CH8BeF4LiNO (P21/c) / r2SCAN+rVV10 / mean electron effective mass: 1.00 m_e
tetragonal WFr2F6 (I4/mmm, no. 139) / r2SCAN+U / mean electron effective mass: 20.00 m_e
monoclinic diamminedichloronickel(II) (C2/m, no. 12) / r2SCAN+U+rVV10 / mean electron effective mass: 5.20 m_e
C10H10Br8N2Sn (P-1) / r2SCAN+rVV10 / mean electron effective mass: 2.20 m_e
cubic AlCoMnTa (F-43m, no. 216) / r2SCAN / mean electron effective mass: 1.60 m_e
monoclinic CdPtP2O8 (C2/m, no. 12) / r2SCAN / mean electron effective mass: 2.10 m_e
triclinic LiHI3 (P-1, no. 2) / r2SCAN+rVV10 / mean electron effective mass: 3.90 m_e
triclinic C15H16N4O (P-1, no. 2) / r2SCAN+rVV10 / mean electron effective mass: 9.60 m_e
monoclinic C13H13N3O2 (P21, no. 4) / r2SCAN+rVV10 / mean electron effective mass: 4.70 m_e
orthorhombic SnZnCd2F8 (Cmmm, no. 65) / r2SCAN / mean electron effective mass: 0.83 m_e
rhombohedral ZrSc3Ag3Te8 (R-3m, no. 166) / r2SCAN+rVV10 / mean electron effective mass: 0.68 m_e
triclinic WCaON2 (P1, no. 1) / r2SCAN / mean electron effective mass: 0.73 m_e
orthorhombic NaK2RbBr4 (Cmcm, no. 63) / r2SCAN+rVV10 / mean electron effective mass: 0.40 m_e
monoclinic Am4Pa2O11 (C2, no. 5) / r2SCAN / mean electron effective mass: 6.80 m_e
rhombohedral Ta8O45S8 (R-3, no. 148) / r2SCAN / mean electron effective mass: 8.00 m_e
Li5ReN4 (Pmmn) / r2SCAN / mean electron effective mass: 2.00 m_e